Computed values

r²SCAN gives triclinic HgGe2O5 (P-1) (remark: doubtful) a mh* (harmonic average over directions) of 2.944 mₑ.
B1WC predicts that trigonal SiSn (P3m1) has a computed min. direct gap of 1.114 eV.
rev-vdW-DF2 predicts that rhombohedral In5B2N5P2 (R3m) has a DOS near EF (about ±0.4 eV) of 0.247 states/eV per atom.
r²SCAN gives cubic Ru3Ge (Fm-3m) (cell parameters taken from Fe3Ge) a computed band gap of 0.0 eV.
PET-MAD-S 1.6 (machine-learned potential) predicts that trigonal Cd2ZnS2Se (P3m1) (remark: without LO-TO splitting) has an ω_max(Γ) of 305 1/cm.
PBEsol+D3(BJ) predicts that LiAlSe2 (R3m) has a CBM effective mass of 0.18 mₑ.
LDA predicts that monoclinic molybdenum(IV) selenide (MoSe2) (C2/m) (under biaxial strain of +1.5% in the (100) plane) has a mean atomic volume of 20 A^3/atom.
HSE predicts that tetragonal Zr2MnHg (P4/mmm) (at 7.5 gigapascals) has a computed band gap of 0.0 eV.
HSE06+D3 predicts that rhombohedral C4F6 (R-3m) (at 3 gigapascals) (remark: doubtful) has a mh* (harmonic average over directions) of 5.487 mₑ.
WC gives hexagonal PdCu5 (P-62m) a DOS near EF (about ±0.2 eV) of 0.350 states/eV per atom.
PET-OMat-S (machine-learned potential) predicts that V6Ru7 (R-3m) (-1.5% uniaxial strain along [0001]) has an energy difference ΔE with respect to the unstrained lattice of 1.588 meV/atom and a uniaxial tensile stress (negative in compression) of -2.380 GPa.
HSE predicts that monoclinic Ga2B3N5 (Cm) (under biaxial strain of +0.75% in the (010) plane) has a computed min. direct gap of 5.046 eV, an energy difference ΔE with respect to the unstrained lattice of 1.758 meV/atom and a half-trace of the in-plane stress tensor (compression negative) of 5.361 GPa.
SOGGA predicts that hexagonal Pu2Co (P-62m) has a DOS near EF (about ±0.2 eV) of 3.395 states/eV per atom, a spin polarization near the Fermi level of 69.89 % and a maximum local spin moment of 5.128 Bohr magnetons.
HSE predicts that monoclinic Al2BNP2 (Cm) (cell parameters taken from Ga2BNP2) has a computed band gap of 1.2 eV.
PET-OMat-S (machine-learned potential) predicts that orthorhombic Ca8Zn6CdGa (Cmmm) has an isotropic shear modulus μ (Hill approximation) of 22.29 GPa, a VRH Young's modulus of 54.12 GPa, a Poisson's ratio (Voigt–Reuss–Hill average) of 0.214, a longitudinal wave speed cL in a polycrystal of 4.093 km/s, a transverse elastic wave velocity in the polycrystal of 2.469 km/s and a Debye temperature from elastic constants of 276.5 K.
r²SCAN gives PbCuAsS4 (C2) a formation energy of -0.3 eV/atom.